crystal & symmetry & system & expt. & functional & result \\
\hline
YNiCdSi$_2$ & I$\bar{4}$m2, No. 119 & - & - & LAK & ΔE$_f$ -0.36 eV atom⁻¹ \\
ScCu$_4$Cd & F$\bar{4}$3m, No. 216 & under biaxial strain of +1.2% in the (110) plane & - & optPBE-vdW & volume 15.2 Å³/atom \\
AlPO$_4$ (aluminium orthophosphate) & P2$_1$, No. 4 & - & AlPO4 (berlinite, P3121): refractive index = 1.524 (mean of ordinary and extraordinary indices, wavelength not clearly stated) & HSE06+BSE & lowest direct exciton binding energy 1.462 eV; refractive index at 589 nm including excitonic effects 1.513 \\
CrB-type vanadium monoboride & - & - & - & DFT (r2SCAN) & density of states within about 0.2 eV of the Fermi energy 0.290 states/eV per atom; average Fermi velocity 4.148 10⁵ m/s \\